Simulation summary

With LAK on r²SCAN geometries, we obtain for an In atom (bonded to 6 O; 2.71 Å from the defect) at interstitial H (charge +1; as a hydroxyl; nearest metals In at 2.5 Å, In at 2.6 Å, In at 2.7 Å, In at 2.7 Å and In at 3.0 Å) in In-Ga-Zn oxide (amorphous, 5:1:3 metal atomic ratio) (remark: such values missed their lab check, which had only other elements; a learned potential made the glass) a ¹¹⁵In quadrupolar coupling constant C_Q of -270 MHz.
Calculations on an In atom (bonded to 4 O and 1 H; to 5 O without the defect; 1.90 Å from the defect) at an O vacancy holding one H (charge +1; as H on metal; the missing O was bonded to 2 In and 1 Ga; nearest metals In at 2.0 Å, Ga at 2.0 Å, In at 2.1 Å, Ga at 3.0 Å and In at 3.5 Å) in reduced-density amorphous InGaZnO4 (ρ = 5.24 g cm⁻³) with r²SCAN (remark: such values missed their lab check, which had only other elements; a learned potential made the glass) yield a ¹¹⁵In quadrupolar coupling constant C_Q of 284 MHz and a quadrupolar asymmetry parameter η_Q of 0.28.
With LAK on r²SCAN geometries, we obtain for an In atom (bonded to 5 O; 3.85 Å from the defect) at an O vacancy holding two H (charge +2; as one H on metal and a hydroxyl; the missing O was bonded to 4 In; nearest metals In at 2.0 Å, In at 2.3 Å, In at 2.4 Å, In at 3.0 Å and In at 3.7 Å) in amorphous-phase In2O3 (remark: such values missed their lab check, which had only other elements; a learned potential made the glass) a ¹¹⁵In quadrupolar coupling constant C_Q of -221 MHz.
With HSE06 on r²SCAN geometries, we obtain for an In atom (bonded to 5 O; 3.61 Å from the defect) at an O vacancy holding one H (charge +1; as H on metal; the missing O was bonded to 3 In; nearest metals In at 1.8 Å, In at 2.2 Å, In at 2.3 Å, In at 3.2 Å and In at 3.6 Å) in In-Ga-Zn oxide (amorphous, 10:1:1 metal atomic ratio) (remark: such values missed their lab check, which had only other elements; a learned potential made the glass) a ¹¹⁵In quadrupolar coupling constant C_Q of -258 MHz.
Calculations on an In atom (bonded to 5 O at 2.05 to 2.40 Å) in In-Ga-Zn oxide (amorphous, 2:1:1 metal atomic ratio) (no defects, quench #7) with r²SCAN (remark: such values missed their lab check, which had only other elements; a learned potential made the glass) yield a ¹¹⁵In quadrupolar coupling constant C_Q of -240 MHz and a quadrupolar asymmetry parameter η_Q of 0.31.
With r²SCAN with semicore states, we obtain for an In atom (bonded to 5 O at 2.07 to 2.24 Å) in amorphous In-Zn-O with In:Zn = 2:1 (no defects, quench #1) (remark: such values missed their lab check, which had only other elements; a learned potential made the glass) a ¹¹⁵In quadrupolar coupling constant C_Q of -321 MHz.
Calculations on an In atom (bonded to 5 O at 2.12 to 2.34 Å) in In-Ga-Zn oxide (amorphous, 3:1:2 metal atomic ratio) (no defects, quench #7) with LAK on r²SCAN geometries (remark: such values missed their lab check, which had only other elements; a learned potential made the glass) yield a ¹¹⁵In quadrupolar coupling constant C_Q of 125 MHz.
With r²SCAN, we obtain for an In atom (bonded to 5 O; 3.48 Å from the defect) at an O vacancy (charge +2; the missing O was bonded to 2 In, 1 Ga and 1 Zn; nearest metals Zn at 2.1 Å, In at 2.4 Å, Ga at 2.5 Å, In at 2.7 Å and Zn at 3.3 Å) in amorphous In-Ga-Zn oxide (In:Ga:Zn = 3:1:1) (remark: such values missed their lab check, which had only other elements; a learned potential made the glass; includes a lasting rearrangement of the glass) a ¹¹⁵In quadrupolar coupling constant C_Q of -212 MHz and a quadrupolar asymmetry parameter η_Q of 0.62.
Calculations on an In atom (with a share of the trapped electrons; neighbours O at 2.13, 2.25, 2.25 and 2.27 Å; nearest metal Zn at 2.70 Å; 4.24 Å from the defect) at interstitial H (charge -1; as a hydroxyl; nearest metals Zn at 2.2 Å, Zn at 2.3 Å, In at 2.5 Å, In at 2.6 Å and In at 2.6 Å) in amorphous In-Zn-O with In:Zn = 1:3 with HSE06 on r²SCAN geometries (remark: such values missed their lab check, which had only other elements; a learned potential made the glass; it may ionize in a larger cell; metals trap two of the electrons, and in HSE06 such forms are almost never as stable as charge +1; includes a lasting rearrangement of the glass; the sign means little, as η is near 1) yield a ¹¹⁵In quadrupolar coupling constant C_Q of -269 MHz and a quadrupolar asymmetry parameter η_Q of 0.91.
With r²SCAN, we obtain for an In atom (bonded to 6 O; 3.69 Å from the defect) at interstitial H (charge +1; as a hydroxyl; nearest metals In at 2.6 Å, Ga at 2.8 Å, In at 2.8 Å, Ga at 3.0 Å and Ga at 3.0 Å) in amorphous In-Ga oxide (In:Ga = 1:1) (remark: such values missed their lab check, which had only other elements; a learned potential made the glass) a ¹¹⁵In quadrupolar coupling constant C_Q of -218 MHz and a quadrupolar asymmetry parameter η_Q of 0.89.
With LAK on r²SCAN geometries, we obtain for an In atom (bonded to 5 O at 2.00 to 2.25 Å) in amorphous In-Ga-O with In:Ga = 3:1 (no defects, quench #2) (remark: such values missed their lab check, which had only other elements; a learned potential made the glass) a ¹¹⁵In quadrupolar coupling constant C_Q of -121 MHz.
With HSE06 on r²SCAN geometries, we obtain for an In atom (bonded to 5 O; 2.72 Å from the defect) at an O vacancy holding two H (charge +2; as one H on metal and a hydroxyl; the missing O was bonded to 3 In and 1 Zn; nearest metals Zn at 1.9 Å, In at 2.1 Å, In at 2.2 Å, In at 2.4 Å and In at 3.6 Å) in In-Ga-Zn oxide (amorphous, 4:1:1 metal atomic ratio) (remark: such values missed their lab check, which had only other elements; a learned potential made the glass) a ¹¹⁵In quadrupolar coupling constant C_Q of 334 MHz.
Calculations on an In atom (bonded to 6 O at 2.12 to 2.32 Å) in In-Ga-Zn oxide (amorphous, 5:1:6 metal atomic ratio) (no defects, quench #3) with LAK on r²SCAN geometries (remark: such values missed their lab check, which had only other elements; a learned potential made the glass) yield a ¹¹⁵In quadrupolar coupling constant C_Q of 182 MHz.
With HSE06 on r²SCAN geometries, we obtain for an In atom (bonded to 5 O; 2.99 Å from the defect) at an O vacancy (charge +2; the missing O was bonded to 2 In and 2 Zn; nearest metals Zn at 2.5 Å, Zn at 2.5 Å, In at 2.5 Å, In at 3.0 Å and Zn at 3.1 Å) in amorphous In-Ga-Zn oxide (In:Ga:Zn = 2:1:3) (remark: such values missed their lab check, which had only other elements; a learned potential made the glass) a ¹¹⁵In quadrupolar coupling constant C_Q of 333 MHz.
With HSE06 on r²SCAN geometries, we obtain for an In atom (bonded to 6 O at 2.18 to 2.28 Å) in amorphous In-Zn-O with In:Zn = 1:1 (no defects, quench #2) (remark: such values missed their lab check, which had only other elements; a learned potential made the glass) a ¹¹⁵In quadrupolar coupling constant C_Q of 182 MHz.
Calculations on an In atom (bonded to 5 O; 3.83 Å from the defect) at an O vacancy holding one H (charge +1; as H on metal; the missing O was bonded to 1 In, 1 Ga and 1 Zn; nearest metals Ga at 1.8 Å, In at 2.1 Å, Zn at 2.4 Å, In at 3.2 Å and Zn at 3.3 Å) in In-Ga-Zn oxide (amorphous, 4:2:3 metal atomic ratio) with LAK on r²SCAN geometries (remark: such values missed their lab check, which had only other elements; a learned potential made the glass) yield a ¹¹⁵In quadrupolar coupling constant C_Q of 210 MHz.